Computed values

crystal; case; method; remark; (+1/-1) transition level below the conduction band minimum (most stable site for each charge state, hydride only for charge -1) [eV]; E_c − E(+1/-1), lowest-energy site for each charge state [eV]
H interstitial in amorphous InGaZnO4; structure 5, 168 atoms per cell; DFT-r2SCAN; "a learned potential made the glass; not checked against measurements; the RPA puts such levels lower in energy"; -0.89; -0.49